Computed values

We ran HSE on rhombohedral ZnHfO3 (R3c, #161) and found that its lowest Γ-point phonon frequency excluding acoustic modes (imaginary reported as negative) is 77.85 1/cm.